Simulation summary

| Formula | Symmetry | Theory | Remark | Bulk modulus [GPa] |
|---|---|---|---|---|
| ordered Na0.5K0.5TlBr2 | Cmmm, orthorhombic | DFT-PBEsol | - | 20 |
| ordered CsMgP0.5As0.5 | P4mm, tetragonal | PET-OMAD-S (machine-learned potential) | - | 22 |
| MgCd2STe2 | P3m1 | DFT-PBEsol | - | 43 |
| GaInB3As5 | Cm | MACE-MPA-0 (machine-learned potential) | - | 77 |
| ordered MgVI1.5Br2.5 | Cm, monoclinic | rVV10 | not the ground state | 22 |
| Ag2ZnSiO4 | I-42m, tetragonal | MACE-MPA-0 (machine-learned potential) | - | 103 |
| ScAl4As5 | I-4, tetragonal | DFT-PBEsol | - | 68 |
| Ni3In | I4/mmm, tetragonal | DFT-HSE06 | - | 166 |
| AuCuGa2O4 | P-6m2, hexagonal | MACE-MPA-0 (machine-learned potential) | - | 127 |
| Sc5GaN6 | P2/m, monoclinic | MACE-MPA-0 (machine-learned potential) | - | 196 |
| CaTiPt2Sn | I-4m2, tetragonal | PET-MAD-S 1.6 (machine-learned potential) | - | 112 |
| Ta2MoIr | P4/mmm, tetragonal | DFT-HSE06 | - | 272 |
| Zn2LaPtGa | I4mm, tetragonal | DFT-PBEsol | - | 98 |
| KCuC2 | P4/mmm, tetragonal | DFT-PBEsol | - | 35 |
| CdCuOS | P4/nmm | DFT-PBEsol | - | 70 |
| MgSrRh4 | F-43m, cubic | PET-OMAD-S (machine-learned potential) | - | 147 |